First-principles data

DFT-HSE06 gives the point defect $\mathrm{Sr_{Si}}$ in 3C-silicon carbide a distance between Sr and its nearest neighbor C in the +2 charge state of 2.33 Å, a distance of the Sr atom from the lattice site, charge +2 of 0.04 Å, a distance between Sr and its nearest neighbor C in the +1 charge state of 2.32 Å, a distance of the Sr atom from the lattice site, charge +1 of 0.18 Å, a distance between Sr and its nearest neighbor C in the 0 charge state of 2.30 Å and a distance of the Sr atom from the lattice site, charge 0 of 0.22 Å.
scalar-relativistic r2SCAN predicts that the strontium–tungsten neutral-atom pair in isolation (lowest-energy spin-unrestricted solution found) has a spin-squared expectation value ⟨S²⟩ at 1.4 Å of 2.01, a spin-squared expectation value ⟨S²⟩ at 1.5 Å of 1.01, a spin-squared expectation value ⟨S²⟩ at 1.6 Å of 1.01, a spin-squared expectation value ⟨S²⟩ at 1.8 Å of 1.01, a spin-squared expectation value ⟨S²⟩ at 2 Å of 6.09 and a spin-squared expectation value ⟨S²⟩ at 2.2 Å of 6.19.
DFT-HSE06 gives the ($\mathrm{Li_{Ga}}$ + $\mathrm{F_{O}}$) complex in monoclinic gallia (charge-state-specific ground-state geometry) (remark: the supercell may bias an open shell's anisotropy; not checked against measurements) a CTL (0/-1) referenced to the valence band edge, cell volume changed hydrostatically by -1.5% of 1.332 eV, a CTL (0/-1) referenced to the valence band edge, cell volume changed hydrostatically by +1.5% of 1.368 eV, a (0/-1) charge transition level above the VBM at -2% biaxial strain in the (001) plane of 1.272 eV, a (0/-1) charge transition level above the VBM at +2% biaxial strain in the (001) plane of 1.365 eV, a defect level E(0/-1) − E$_v$, uniaxially stressed along [100] to -1% strain of 1.319 eV and a defect level E(0/-1) − E$_v$, uniaxially stressed along [100] to +1% strain of 1.382 eV.
scalar-relativistic ωB97M-V gives the osmium–platinum neutral-atom pair in isolation (lowest state identified, atoms colliding head-on, vs. initial relative kinetic energy) (remark: not checked against measurements) an internuclear separation at closest approach for E = 1000 eV of 0.776 Å and an internuclear separation at closest approach for E = 3000 eV of 0.587 Å.